DFT results

| Compound | Symmetry | Theory | Remark | Result | experimental value |
|---|---|---|---|---|---|
| amorphous Hf0.7Ta0.3O2.15 on Si3Ge | - | r²SCAN with hybrid band edges | a learned potential made the glass; this method failed its lab check | conduction-band offset ΔEc (Hf0.7Ta0.3O2.15 relative to Si3Ge) 1.363 eV; valence-band offset ΔEv (barrier for holes) 3.481 eV | - |
| Ag(001) coating on Ta2O5(100) | - | r²SCAN+rVV10 | - | equilibrium interfacial distance d0 2.26 Å | - |
| AlF3(0001) (R-3c) with a BaGeO3(001) (P2_12_12_1) overlayer | - | r²SCAN+rVV10 with HSE06 band edges | - | valence band offset (BaGeO3 relative to AlF3) 4.06 eV; conduction band offset (BaGeO3 relative to AlF3) -1.18 eV | - |
| a-ErScO3/GaN interface | - | r2SCAN | a learned potential made the glass | insulator density 6.274 g/cm³; gate dielectric optical permittivity ε_opt 3.896 | - |
| Pt3Pb on ZnO(000-1) | - | r2SCAN | - | areal energy density of the interface 0.75 J m-2 | - |
| Pd(111) coating on Ti2N(101) | - | r²SCAN+rVV10 | - | equilibrium interfacial distance d0 1.88 Å | - |
| AlP | F-43m | dielectric-dependent hybrid r²SCAN | - | calculated E_gap 2.58 eV | band gap 2.5 eV (sphalerite, 298 K) |
| Ac(111) (Fm-3m)/V2O5(001) (P2_1/m) interface | - | r²SCAN+rVV10 with HSE06 band edges | this method failed a lab check: a barrier's change between two metals on one substrate | n-type Schottky barrier height 0.27 eV; p-type Schottky barrier height 2.57 eV | - |